Computed values

ordered Sn$_{0.25}$Ge$_{0.75}$Se (R3m, #160) by r2SCAN+rVV10 => magnetic moment per atom 0.00 μB per atom
wolframite-type TaGaO$_{4}$ (P2/c, #13) by DFT-HSE06 => magnetic moment per atom 0.00 μB per atom
CrO$_{2}$ (Pbcn, #60) by r2SCAN+U => magnetic moment per atom 0.67 μB per atom [experiment: CrO2 (tetragonal, P42/mnm): saturation moment per atom = 0.667 μB (low temperature)]
Al$_{7}$Mg$_{4}$YC$_{8}$ (P1, #1) by r2SCANh => magnetic moment per atom 0.00 μB per atom
MoO$_{2}$Cl$_{2}$ (Cc, #9) by DFT-r2SCAN => magnetic moment per atom 0.00 μB per atom
MoTaSm$_{5}$O$_{12}$ (C2, #5) by DFT-r2SCAN (remark: 4f moments left out) => magnetic moment per atom 0.00 μB per atom
ordered Ag$_{4}$Br$_{0.5}$Cl$_{0.5}$ (Amm2, #38) by rev-vdW-DF2 => magnetic moment per atom 0.00 μB per atom
BiSbS3 (R3m) by r2SCAN+rVV10 => magnetic moment per atom 0.00 μB per atom